{"compound": "Ge2As2Te5", "space_group": "P-3m1", "system": "-2.25% uniaxial strain along [11-20]", "method": "r2SCAN+rVV10", "remark": "without LO-TO splitting", "top zone-centre optical mode [1/cm]": 198}
{"compound": "CsLiGeF6", "space_group": "P312", "system": "+3% biaxial strain parallel to (0001)", "method": "r2SCAN", "remark": "without LO-TO splitting", "top zone-centre optical mode [1/cm]": 605}
{"compound": "TiMoGe2Si2", "space_group": "Amm2", "system": "uniaxial strain ε = +2% along [001]", "method": "CHGNet 0.3.0 (machine-learned potential)", "remark": "without LO-TO splitting", "top zone-centre optical mode [1/cm]": 260}
{"compound": "Co3InN", "space_group": "Pm-3m", "system": "on the lattice of Co3PdN", "method": "PBEsol", "remark": "without LO-TO splitting", "top zone-centre optical mode [1/cm]": 571}
{"compound": "vanadium digermanide (VGe2)", "space_group": "I4/mmm", "method": "r2SCAN", "remark": "without LO-TO splitting", "top zone-centre optical mode [1/cm]": 246}
{"compound": "L12 MnPt3", "system": "-1.6% biaxial strain parallel to (110)", "method": "PET-OMat-S (machine-learned potential)", "remark": "without LO-TO splitting", "top zone-centre optical mode [1/cm]": 212}
{"compound": "ordered LaW2Si0.5Ge1.5C", "space_group": "I4mm", "method": "PBEsol", "remark": "without LO-TO splitting", "top zone-centre optical mode [1/cm]": 741}
{"compound": "ordered Mg0.5Zn0.5Hf", "space_group": "P4mm", "method": "PBEsol", "remark": "without LO-TO splitting", "top zone-centre optical mode [1/cm]": 235}
{"compound": "ordered IrPTe0.75S0.25", "space_group": "R3", "system": "-3% biaxial strain parallel to (0001)", "method": "HISS", "remark": "without LO-TO splitting", "top zone-centre optical mode [1/cm]": 457}
{"compound": "RbO2Cl", "space_group": "Cmcm", "system": "shear strain of +3.6% between the [001] and [100] directions", "method": "r2SCAN+D4", "remark": "without LO-TO splitting", "top zone-centre optical mode [1/cm]": 831}
{"compound": "BaCu4As2", "space_group": "Cmmm", "system": "+2.4% biaxial strain parallel to (100)", "method": "PET-OMAD-S (machine-learned potential)", "remark": "without LO-TO splitting", "top zone-centre optical mode [1/cm]": 261}
{"compound": "PSeCl", "space_group": "P3m1", "system": "on the lattice of AsSeCl", "method": "r2SCAN+D3(BJ)", "remark": "without LO-TO splitting", "top zone-centre optical mode [1/cm]": 362}